Computed values

formula & system & theory & remark & activation barrier relative to the adsorbed reactant [eV] \\
\hline
decomposition of Si2H6* to SiH3SiH2* + H* over silicon-terminated tetragonal WSi2(112) with preadsorbed oxygen (12.9 atoms/nm²) & A = 1.24 nm² & RPBE//rev-vdW-DF2 & the surface itself rearranges; may include a further rebuilding of the surface; the reactant is unbound in this method, so this means little & 1.30 \\